{"compound": "Bi5Te4Se2Cl2", "space_group": "R-3m", "method": "r²SCAN+rVV10", "average volume per atom [Å3/atom]": 32.5}
{"compound": "intermetallic Ti₃CoNi₂Ga₃", "space_group": "No. 190", "method": "DFT-r2SCAN", "average volume per atom [Å3/atom]": 13.6}